Computed values

F-43m YNiSb(110) on Immm CsS(101) by r2SCAN+rVV10 with HSE06 band edges => hole barrier from YNiSb into CsS 2.14 eV, electron barrier from CsS into YNiSb -0.160 eV
InP (100) deposited on BaGeO3 (001) by r2SCAN+rVV10 with HSE06 band edges => hole barrier from InP into BaGeO3 3.01 eV, electron barrier from BaGeO3 into InP -1.12 eV
cubic SrZrO3 (100) deposited on HfSiO4 (110) by r2SCAN+rVV10 with HSE06 band edges => hole barrier from SrZrO3 into HfSiO4 1.47 eV, electron barrier from HfSiO4 into SrZrO3 -0.970 eV
MgF2 (110) deposited on SnO2 (101), fit 4 by r2SCAN+rVV10 with HSE06 band edges => hole barrier from MgF2 into SnO2 -2.63 eV, electron barrier from SnO2 into MgF2 4.15 eV
P42/mnm ZnF2(100) on Pnma CaSnO3(100), fit 2 by r2SCAN+rVV10 with HSE06 band edges => hole barrier from ZnF2 into CaSnO3 -1.75 eV, electron barrier from CaSnO3 into ZnF2 0.197 eV
Li2O (111) deposited on BAs (111)A, fit 2 by r2SCAN+rVV10 with HSE06 band edges => hole barrier from Li2O into BAs -4.84 eV, electron barrier from BAs into Li2O 0.0769 eV
trigonal La2O3 (01-11) deposited on Ba4As2O (001) by r2SCAN+rVV10 with HSE06 band edges => hole barrier from La2O3 into Ba4As2O -2.86 eV, electron barrier from Ba4As2O into La2O3 1.28 eV
ZnFe2O4 (100) deposited on K2UO4 (001) by r2SCAN+rVV10 with HSE06 band edges => hole barrier from ZnFe2O4 into K2UO4 -0.398 eV, electron barrier from K2UO4 into ZnFe2O4 -0.794 eV
cubic La2O3 (110) deposited on MgAl2O4 (110) by r2SCAN+rVV10 with HSE06 band edges => hole barrier from La2O3 into MgAl2O4 1.30 eV, electron barrier from MgAl2O4 into La2O3 -1.06 eV
CsCuO (110) deposited on BaHCl (001), fit 2 by r2SCAN+rVV10 with HSE06 band edges => hole barrier from CsCuO into BaHCl 3.61 eV, electron barrier from BaHCl into CsCuO 1.37 eV
MgBr2 (0001) deposited on TiO2 (110) (P42/mnm) by r2SCAN+rVV10 with HSE06 band edges => hole barrier from MgBr2 into TiO2 0.162 eV, electron barrier from TiO2 into MgBr2 2.25 eV
Fm-3m CaF2(110) on Fd-3m Ca2Nb2O7(110) by r2SCAN+rVV10 with HSE06 band edges => hole barrier from CaF2 into Ca2Nb2O7 -3.59 eV, electron barrier from Ca2Nb2O7 into CaF2 2.98 eV
MgI2 (0001) deposited on SrSiO3 (10-1) by r2SCAN+rVV10 with HSE06 band edges => hole barrier from MgI2 into SrSiO3 1.28 eV, electron barrier from SrSiO3 into MgI2 -1.04 eV
KI (100) deposited on Ge (111), fit 2 by r2SCAN+rVV10 with HSE06 band edges => hole barrier from KI into Ge -2.94 eV, electron barrier from Ge into KI 1.10 eV
BaHBr (001) deposited on AgInSe2 (101) by r2SCAN+rVV10 with HSE06 band edges => hole barrier from BaHBr into AgInSe2 -0.588 eV, electron barrier from AgInSe2 into BaHBr 2.61 eV
cubic CuI (110) deposited on CuGaSe2 (101) by r2SCAN+rVV10 with HSE06 band edges => hole barrier from CuI into CuGaSe2 0.263 eV, electron barrier from CuGaSe2 into CuI 1.45 eV
P21/c Ca3WO6(001) on P-3m1 MgBe2N2(10-11) by r2SCAN+rVV10 with HSE06 band edges => hole barrier from Ca3WO6 into MgBe2N2 -2.04 eV, electron barrier from MgBe2N2 into Ca3WO6 -2.85 eV
Pn-3m Cu2O(110) on P-43n Ag3PO4(110) by r2SCAN+rVV10 with HSE06 band edges => hole barrier from Cu2O into Ag3PO4 0.757 eV, electron barrier from Ag3PO4 into Cu2O 0.941 eV
Pn-3m Cu2O(110) on Imma SiB3(010) by r2SCAN+rVV10 with HSE06 band edges => hole barrier from Cu2O into SiB3 0.0756 eV, electron barrier from SiB3 into Cu2O -0.162 eV
SnS2 (0001) deposited on Si (100), fit 2 by r2SCAN+rVV10 with HSE06 band edges => hole barrier from SnS2 into Si -0.719 eV, electron barrier from Si into SnS2 0.449 eV
BAs (110) deposited on TbN (100), fit 2 by r2SCAN+rVV10 with HSE06 band edges (remark: 4f levels left out) => hole barrier from BAs into TbN -0.627 eV, electron barrier from TbN into BAs 0.398 eV
CdSnP2 (100) deposited on monoclinic Ga2O3 (100) by r2SCAN+rVV10 with HSE06 band edges => hole barrier from CdSnP2 into Ga2O3 3.09 eV, electron barrier from Ga2O3 into CdSnP2 0.120 eV
LaNbO4 (22-1) deposited on RbYS2 (0001) by r2SCAN+rVV10 with HSE06 band edges => hole barrier from LaNbO4 into RbYS2 -4.46 eV, electron barrier from RbYS2 into LaNbO4 -2.42 eV
CdTe (110) deposited on Sr4As2O (001) by r2SCAN+rVV10 with HSE06 band edges => hole barrier from CdTe into Sr4As2O -0.380 eV, electron barrier from Sr4As2O into CdTe -0.837 eV
RuSi (110) deposited on AlP (110) by r2SCAN+rVV10 with HSE06 band edges => hole barrier from RuSi into AlP 1.44 eV, electron barrier from AlP into RuSi -0.132 eV
ZnP2 (001) deposited on Si (100) by r2SCAN+rVV10 with HSE06 band edges => hole barrier from ZnP2 into Si -0.587 eV, electron barrier from Si into ZnP2 0.422 eV
Ca2GeO4 (010) deposited on Si (110) by r2SCAN+rVV10 with HSE06 band edges => hole barrier from Ca2GeO4 into Si -3.25 eV, electron barrier from Si into Ca2GeO4 1.09 eV
AlGaAs2 (100) [zincblende (110)] deposited on BaSnO3 (110) by r2SCAN+rVV10 with HSE06 band edges => hole barrier from AlGaAs2 into BaSnO3 3.04 eV, electron barrier from BaSnO3 into AlGaAs2 2.21 eV
Fm-3m BaSe(100) on R-3m SrCN2(01-12) by r2SCAN+rVV10 with HSE06 band edges => hole barrier from BaSe into SrCN2 0.579 eV, electron barrier from SrCN2 into BaSe -1.16 eV
ScNiSb (100) deposited on BaMg2P2 (10-11) by r2SCAN+rVV10 with HSE06 band edges => hole barrier from ScNiSb into BaMg2P2 1.34 eV, electron barrier from BaMg2P2 into ScNiSb -0.0605 eV
CsS (010) deposited on Si (111) by r2SCAN+rVV10 with HSE06 band edges => hole barrier from CsS into Si -0.983 eV, electron barrier from Si into CsS 0.604 eV
P42/mnm GeO2(110) on I-42d CuInS2(101) by r2SCAN+rVV10 with HSE06 band edges => hole barrier from GeO2 into CuInS2 -2.74 eV, electron barrier from CuInS2 into GeO2 -0.178 eV